Compound  Space group  Case  Method  Remark  Surface energy γ [J/m^2]  lab value
Cd4S3Se(010)  Cm  t_film = 4.2 Å  LDA  doubtful: it includes the strain energy of another functional's geometry  0.39  -
TiO2(010)  Pnma  t_film = 3.7 Å  revPBE  -  0.23  TiO2 (rutile, P42/mnm): mean surface energy 2.2 J/m² (anhydrous surface)
tetragonal perovskite SrHfO3(100)  -  t_film = 5.7 Å  PBEsol  -  1.17  -
fluorite CdF2(111)  -  t_film = 12.7 Å  PBE  -  0.32  -
Li5Mg  P-6m2  (11-20) surface, 9.2 Å film  PBEsol  -  0.57  -
TiMoCS(11-20)  P-6m2  t_film = 6.4 Å  PET-OMat-S (machine-learned potential)  -  1.63  -
ScTlSe2(11-20)  R-3m  t_film = 7.8 Å  PET-MAD-S 1.6 (machine-learned potential)  -  0.54  -
hcp Ru(10-10)  P63/mmc  t_film = 9.4 Å  PBE  -  2.98  -
HfVN2(11-20)  P-6m2  t_film = 5.9 Å  PBE  -  1.97  -
LaIn3  Pm-3m  (111) surface, 8.3 Å film  PBE+D3(BJ)  doubtful: it includes the strain energy of another functional's geometry  0.99  -
Al2Cu(110)  Pmmm  t_film = 6.5 Å  MS2  doubtful: it includes the strain energy of another functional's geometry  1.07  -
TiWNi4(100)  C2/m  t_film = 7.7 Å  revPBE  doubtful: it includes the strain energy of another functional's geometry  2.58  -
MnFeNi(11-20)  P3m1  t_film = 3.6 Å  r2SCAN  doubtful: it includes the strain energy of another functional's geometry  1.14  -
InAlAsSb(11-20)  P3m1  t_film = 8.6 Å  PBEsol  -  0.51  -
TiNbS4  Cmmm  (100) surface, 12.5 Å film  PBEsol  -  0.48  -
fcc Au(110)  -  t_film = 11.4 Å  LDA  -  1.45  Au (Fm-3m): mean surface energy 1.37 J/m² (measurement temperature uncertain)
antifluorite K2Se(111)  -  t_film = 17.2 Å  r2SCAN  doubtful: it includes the strain energy of another functional's geometry  0.15  -
MgHgSeTe(11-20)  R3m  t_film = 11.1 Å  SevenNet-0 (machine-learned potential)  -  0.21  -
HfTiGe2Si2  C2  (100) surface, 8.8 Å film  PBE  -  1.47  -
rocksalt PbSe(001)  Fm-3m  t_film = 6.2 Å  optB88-vdW  -  0.29  -
fcc Cu(111)  -  t_film = 6.2 Å  r2SCAN  doubtful: it includes the strain energy of another functional's geometry  1.58  Cu (fcc, Fm-3m): mean surface energy 1.75 J/m²
SnGeO4(010)  P21/c  t_film = 7.4 Å  MACE-MPA-0 (machine-learned potential)  -  1.23  -
rutile IrO2(001)  -  t_film = 6.3 Å  MACE-MPA-0 (machine-learned potential)  -  2.04  -
karrooite (MgTi2O5)  Cmcm  (001) slab, t_film = 15.2 Å  LDA  doubtful: it includes the strain energy of another functional's geometry  1.59  -
SmTe(10-10)  P63/mmc  t_film = 3.8 Å  LDA  -  0.68  -
Sc2AlN3(001)  Immm  t_film = 9.2 Å  PBEsol  -  2.75  -
SrZnAlSi2(11-20)  P3m1  t_film = 8.3 Å  SevenNet-l3i5 (machine-learned potential)  -  0.84  -
YScO3(100)  Pnma  t_film = 8.6 Å  PET-OMat-S (machine-learned potential)  -  1.21  -
MoCrAl(110)  I4mm  t_film = 10.8 Å  PBE  doubtful: it includes the strain energy of another functional's geometry  2.18  -
CdZnS2(11-20)  P3m1  t_film = 5.9 Å  RPBE  doubtful: it includes the strain energy of another functional's geometry  0.29  -
CrSi  P213  (001) surface, 4.5 Å film  PBEsol  doubtful  2.14  -
Mg2ZnSi3N6  Cm  (010) surface, 4.6 Å film  MACE-MPA-0 (machine-learned potential)  -  1.41  -